First-principles data

With DFT (PBEsol), we obtain for HfTiO4 in P21/m a shortest interatomic distance of 1.788 angstrom.
Calculations on CsVAs2Te7 in C2, No. 5 with DFT (PBE) yield a shortest interatomic distance of 2.606 angstrom.
Calculations on Ta2NbGe3Si3 in C2, No. 5 with DFT (PBE) yield a shortest interatomic distance of 2.622 angstrom.
Calculations on GaAlB2N4 in Cm, No. 8 with DFT (PBEsol) yield a shortest interatomic distance of 1.517 angstrom.
With r2SCAN meta-GGA, we obtain for FeTaO4 in P21/c (remark: not the ground state) a shortest interatomic distance of 1.961 angstrom.
Calculations on Zn2Sn2GeO8 in C2/m, No. 12 with DFT (PBEsol) yield a shortest interatomic distance of 1.880 angstrom.
With DFT (PBEsol), we obtain for TaNbP2 in Cm a shortest interatomic distance of 2.513 angstrom.
Calculations on Al4As3Sb in Cm, No. 8 with DFT (PBE) yield a shortest interatomic distance of 2.464 angstrom.
With DFT (PBEsol), we obtain for CoNiCu in C2/m, No. 12 a shortest interatomic distance of 2.353 angstrom.
Calculations on Pb2STe in C2/m, No. 12 with DFT (PBEsol) yield a shortest interatomic distance of 2.893 angstrom.
Calculations on W3Mo2 in C2/m, No. 12 with DFT (PBEsol) yield a shortest interatomic distance of 2.719 angstrom.
With DFT (PBEsol), we obtain for In3AlP2As2 in Cm, No. 8 a shortest interatomic distance of 2.368 angstrom.
Calculations on HgPb2Sn in Cm with DFT (PBEsol) yield a shortest interatomic distance of 3.113 angstrom.
With DFT (PBEsol), we obtain for a Nb2Cr2CN(010) slab in P2_1/m, No. 11 (9.1 Å film) (remark: doubtful: a missing or small moment may come from starting with too little spin, or none) a shortest interatomic distance of 1.898 angstrom.
With DFT (PBE), we obtain for monoclinic CoGe in C2/m, No. 12 a shortest interatomic distance of 2.379 angstrom.
With DFT (PBEsol), we obtain for InPb in C2/m, No. 12 a shortest interatomic distance of 3.381 angstrom.
Calculations on Ba2LaNbO6 in C2/m with DFT (PBEsol) yield a shortest interatomic distance of 2.001 angstrom.
Calculations on Re2Ni4GaAl in C2/m, No. 12 with DFT (PBEsol) yield a shortest interatomic distance of 2.469 angstrom.
With DFT (PBE), we obtain for HfZrO4 in Pc, No. 7 a shortest interatomic distance of 2.041 angstrom.
Calculations on La2SO6 in C2/c, No. 15 with DFT (PBE) yield a shortest interatomic distance of 1.485 angstrom.
With DFT (PBEsol), we obtain for SnIn in C2/m, No. 12 a shortest interatomic distance of 3.284 angstrom.
Calculations on NiZnAl2 in P2_1/m, No. 11 with DFT (PBE) yield a shortest interatomic distance of 2.427 angstrom.
Calculations on Os4Cd3Si3 in C2/m, No. 12 with r2SCAN meta-GGA yield a shortest interatomic distance of 2.432 angstrom.
With r2SCAN meta-GGA, we obtain for a Li4NH(001) slab in I4_1/a, No. 88 (7.4 Å film) (remark: doubtful) a shortest interatomic distance of 1.845 angstrom.